DFT results

With TASK, we obtain for CrAg3S4 (P-43m) a net magnetic moment of 0.1 μB/atom.
Calculations on Ba2YFe3O8 (P4/mmm) (-2.25% biaxial strain in the (100) plane) with BEEF-vdW yield a net magnetic moment of 0.9 μB/atom.
Calculations on Mn4CrSi3 (I4/mcm) with DFT-PBEsol yield a net magnetic moment of 0.5 μB/atom.
Calculations on BaCo4O7 (P63/m) with DFT-r2SCAN (remark: not the ground state) yield a net magnetic moment of 0.7 μB/atom.
With r2SCAN+rVV10, we obtain for CuSiO3 (copper(II) metasilicate) (Pmma) (-0.8% biaxial strain parallel to (001)) (remark: not the ground state) a net magnetic moment of 0.2 μB/atom.
With DFT-PBEsol, we obtain for Fe3Pt (Pm-3n) (up-up-down spin configuration) a net magnetic moment of 0.8 μB/atom. Measurements on Fe3Pt (Cu3Au (L1_2) type, ordered, Pm-3m) find a saturation moment per atom of 2.2 μB (extrapolated to 0 K, magnetization).
With r2SCAN+SOC, we obtain for CeRuAsO (P4/nmm) a net magnetic moment of 0.2 μB/atom.
Calculations on Fe3Ir8 (C2/m) (under +3.38% shear between [001] and [010]) with DFT-PBEsol yield a net magnetic moment of 0.6 μB/atom.
Calculations on Co2O (P-31m) with DFT-PBEsol yield a net magnetic moment of 1.4 μB/atom.
Calculations on Fe4CoPdAu2 (I4/mmm) with TASK yield a net magnetic moment of 1.8 μB/atom.
Calculations on orthorhombic perovskite ScVO3 (ε_[010] = -0.5%, uniaxial) with DFT-PBEsol yield a net magnetic moment of 0.4 μB/atom.
Calculations on CrSeBr (chromium selenide bromide) (C2/m) with HLE17 yield a net magnetic moment of 1.0 μB/atom.
With BEEF-vdW, we obtain for TbPtBi (F-43m) a net magnetic moment of 2.0 μB/atom.
Calculations on Ag3VF7 (Cm) (on the lattice of Ag3MnF7) with MS-PBEl yield a net magnetic moment of 0.1 μB/atom.
With DFT-PBEsol, we obtain for MnFePtNi (Pmmm) ((001) plane strained biaxially by +1.5%, remaining dimensions unchanged) a net magnetic moment of 0.0 μB/atom.
Calculations on NaReF6 (Fm-3m) with PBEsol+SOC yield a net magnetic moment of 0.2 μB/atom.